Computed values

When an Al_i center in monoclinic arsenic triselenide [P2_1/c] is calculated with DD-RSH-CAM (remark: this charge state isn't settled), the dNN(Al–Se) at q = +3 is 2.50 Å and the dNN(Al–Se) at q = +1 is 2.35 Å.